Simulation summary

formula & space group & case & expt. & method & remark & result \\
\hline
Cd1 O6 Ta2 & No. 60 & - & - & HSE06 hybrid DFT & - & calculated direct band gap 5.78 eV \\
Cr1 O4 Ti1 & No. 65 & - & - & r²SCAN+U & - & ρ 4.51 g cm⁻³; energy relative to competing phases 52 meV atom⁻¹; electronic DOS g(E$_F$) 0.09 per eV per atom \\
Ti3CrCo2 & P-3m1 & - & - & r2SCAN meta-GGA & - & ρ 6.45 g cm⁻³; energy relative to competing phases 73 meV atom⁻¹; cohesive energy 4.70 eV/atom; electronic DOS g(E$_F$) 0.86 per eV per atom \\
orthorhombic antiperovskite Ba$_3$SiO & - & - & - & r2SCAN meta-GGA & - & ρ 4.90 g cm⁻³; energy relative to competing phases -28 meV atom⁻¹; cohesive energy 4.13 eV/atom \\
I6 Li1 Rb2 Y1 & No. 225 & - & - & r2SCAN meta-GGA & - & modulus of rigidity (G) 8 GPa; elastic modulus 20 GPa \\
In1 Se6 Y4 & No. 63 & - & - & r²SCAN+rVV10 & - & ρ 5.31 g cm⁻³; energy relative to competing phases 117 meV atom⁻¹; cohesive energy 5.17 eV/atom; electronic DOS g(E$_F$) 0.22 per eV per atom \\
(10$\bar{1}$0)-oriented Ge2 Ti1 surface & No. 180 & - & - & r2SCAN meta-GGA & - & surface formation energy 1.4 J/m2 \\
Mn6 Pt1 Rh1 & No. 123 & - & - & r2SCAN meta-GGA & - & incompressibility 123 GPa \\
ordered Pb$_2$Zr$_{0.125}$Ti$_{0.875}$O$_4$ & No. 8 & - & - & r²SCANh & - & V/N 18 Å³ per atom \\
Ni1 O15 V9 & No. 2 & - & - & r2SCAN meta-GGA & - & V/N 10 Å³ per atom \\
Ti3AlB4 & P-6m2 & - & - & r²SCAN+rVV10, harmonic & - & lowest zone-center optical phonon frequency from r2SCAN (imaginary modes shown as negative) 169 cm^-1; highest Γ-point phonon frequency without LO-TO splitting (r2SCAN) 934 cm^-1; r2SCAN frequency of the softest cell-doubling mode (imaginary shown as negative) 77 cm^-1; frequency of the most unstable phonon mode from r2SCAN (negative, or 0 if all modes are stable) 0 cm^-1; maximum phonon energy ħω_max (r²SCAN) 934 cm^-1; phonon DOS centroid (r2SCAN) 481 cm^-1 \\
Bi1 O3 Y1 & No. 161 & - & - & r2SCAN meta-GGA & - & modulus of rigidity (G) 27 GPa; elastic modulus 68 GPa \\
Ag1 Se3 Sn2 & No. 12 & - & - & r²SCAN+rVV10 & - & net magnetic moment μ 0.0 μB/atom \\
Sb3 Sc4 Se1 & No. 65 & - & - & r²SCAN+rVV10 & 100% if the elements aren't told apart & dominant facet family's share of the equilibrium crystal shape (ECS) area 68 % \\
B15AsSe16 & Cm & - & - & r²SCAN+D4 & - & ρ 4.60 g cm⁻³; energy relative to competing phases 103 meV atom⁻¹ \\
LaNb7O19 & P321 & - & - & a search for hops corrected in HSE06 (with a learned potential, which alone relaxed some or all structures) & here with no correction for the supercell's size & HSE06-calculated migration energy E$_m$ for 3D diffusion of H_i 1.537 eV \\
Nb6 Pb1 Te8 & No. 147 & - & - & r²SCAN+rVV10 & - & modulus of rigidity (G) 49 GPa; elastic modulus 121 GPa \\
(10$\bar{1}$)-oriented C5 Hf6 surface & No. 12 & - & - & r2SCAN meta-GGA & - & surface formation energy 2.0 J/m2 \\
rhombohedral BaTiO3 & R3m & (10-10) surface & BaTiO3 (phase not stated): electron affinity = 3.82 eV (conduction band minimum relative to vacuum) & band alignment in G0W0 (on r²SCAN's bands) & - & G0W0 ionization potential 6.97 eV; EA (G0W0, most stable surface) 2.89 eV \\
Al2 Y1 & No. 227 & - & - & r2SCAN meta-GGA & - & V/N 20 Å³ per atom \\
B6 Ta2 Ti3 & No. 65 & - & - & r2SCAN meta-GGA & - & incompressibility 260 GPa \\
Nb3C2 & Immm & face: (1 0 3), rich: C & - & r2SCAN meta-GGA & - & surface formation energy of the most stable termination of the (103) facet at the upper limit of the carbon chemical potential 2.21 J/m2; work function of the most stable (103) termination in the C-rich limit 3.84 eV \\
ordered Hg$_{0.8}$Cd$_{0.2}$Te$_{0.2}$Se$_{0.8}$ & No. 82 & - & - & HSE06 hybrid DFT & - & calculated direct band gap 0.12 eV; ρ 7.40 g cm⁻³; energy relative to competing phases 8 meV atom⁻¹ \\
Ag2 Mg1 Se4 Si1 & No. 121 & - & - & r²SCAN+rVV10 & - & incompressibility 57 GPa \\